DFT results

RhCo3 (P21/m)
functional: DFT (LDA)
shortest Rh–neighbor distance in the first coordination shell: 2.447 Å
longest Rh–neighbour distance in the first coordination sphere: 2.577 Å